First-principles data

- gas-phase reaction Ru(C2H5)Cp(CO)2 + Si(NH2)4 → Ru(C2H5)(NH2)(CO)2 + Si(NH2)3(cyclo[CHCHCHCHCH]), second reactant: a molecular model of an amino group; surface modeled: silicon nitride: ωB97M-V//ωB97X-D3(BJ) (remark: not checked against measurements; another of the model's groups binds in the highest saddle, which may lie too low) TS enthalpy at 298 K relative to separated reactants (singlet pathway, step 1 of 2) 112.0 kJ mol⁻¹
- the gas-phase protolysis Ru(C2H5)Cp(CO)2 + HBr → RuCpBr(CO)2 + C2H6: PBE0-D3(BJ)//ωB97X-D3(BJ) (remark: the same calculation in ωB97M-V missed its lab check on activation energies) TS enthalpy at 298 K relative to separated reactants (singlet pathway, step 1 of 2) 55.0 kJ mol⁻¹
- reaction of RhF6 with CH3CH2OH to form Rh(CH3CH2O)F5 and HF in the gas phase: PBE0-D3(BJ)//ωB97X-D3(BJ) (remark: the same calculation in ωB97M-V missed its lab check on activation energies; spin-contaminated) enthalpy of TS 1 of 2 at 298 K relative to the separated reactants, doublet surface -73.8 kJ mol⁻¹
- gas-phase protolysis Pt(CH3)2CpCl + HCl → Pt(CH3)CpCl2 + CH4: r2SCAN-D4//ωB97X-D3(BJ) (remark: the same calculation in ωB97M-V missed its lab check on activation energies) TS enthalpy at 298 K relative to separated reactants (singlet pathway, step 2 of 2) 120.0 kJ mol⁻¹
- formation of RhH(Me-amd)(SH)(CO) from Rh(Me-amd)(CO) and H2S by gas-phase oxidative addition, Me-amd: N,N'-dimethylacetamidinate: r2SCAN-D4//ωB97X-D3(BJ) (remark: the same calculation in ωB97M-V missed its lab check on activation energies) TS enthalpy at 298 K relative to separated reactants (singlet pathway, step 2 of 2) -135.4 kJ mol⁻¹
- gas-phase ligand exchange Co(EtCp)2 + AlH3 → CoH(EtCp) + AlH2(EtCp): PBE0-D3(BJ)//ωB97X-D3(BJ) (remark: not checked against measurements) ΔH≠ at T = 298 K, quartet spin surface, step 1 of 2, relative to separated reactants -17.0 kJ mol⁻¹
- gas-phase oxidative addition of SiH2Cl2 to Ru(CH2CHCH2)2 to form Ru(CH2CHCH2)2(SiH2Cl)Cl: PW6B95-D3(BJ)//ωB97X-D3(BJ) (remark: the same calculation in ωB97M-V missed its lab check on activation energies) TS enthalpy at 298 K relative to separated reactants (singlet pathway, step 2 of 2) -52.3 kJ mol⁻¹
- CrO2Cl2 + NH3 → Cr(NH2O)(OH)Cl2 (addition, gas phase): CCSD(T)//ωB97X-D3(BJ) (remark: not checked against measurements; part of the path wasn't followed, so the barrier may be higher; its basis overbinds saddles with such heavy atoms, so the barrier is probably too low) ΔHTS (T = 298 K, triplet, step 1/2, rel. to separated reactants) 136.0 kJ mol⁻¹
- gas-phase ligand exchange Ni(acac)2 + SiH3N(CH3)2 → Ni(N(CH3)2)(acac) + SiH3OC(CH3)(CHC(CH3)(O)), acac: acetylacetonate: r2SCAN-D4//ωB97X-D3(BJ) (remark: not checked against measurements; a ground state's spin is unsure; a far lower saddle may exist) ΔHTS (T = 298 K, triplet, step 1/2, rel. to separated reactants) 45.5 kJ mol⁻¹
- the gas-phase protolysis Ta(OH)2Br3 + H2O → Ta(OH)3Br2 + HBr: r2SCAN-D4//ωB97X-D3(BJ) (remark: the same calculation in ωB97M-V missed its lab check on activation energies; a lower saddle may exist) TS enthalpy at 298 K relative to separated reactants (singlet pathway, step 2 of 2) -25.7 kJ mol⁻¹
- the gas-phase reaction Hf(CH3O)(MeCp)2(CH3) + cyclo[CH2SiH2CH2SiH2] → Hf(CH2SiH2CH2SiH2OCH3)(MeCp)2(CH3), second reactant: a molecular model of a carbosilane ring of two Si; surface modeled: a low-k organosilicate: PW6B95-D3(BJ)//ωB97X-D3(BJ) (remark: not checked against measurements; part of the path wasn't followed, so the barrier may be higher) ΔH‡(298 K) from separated reactants on the singlet surface 55.7 kJ mol⁻¹
- CpMo(CO)2(allyl) + GeH4 → CpMo(CO)2H + GeH3CH2CHCH2 exchange in the gas phase: PW6B95-D3(BJ)//ωB97X-D3(BJ) (remark: not checked against measurements) TS enthalpy at 298 K relative to separated reactants (singlet pathway, step 2 of 2) 159.0 kJ mol⁻¹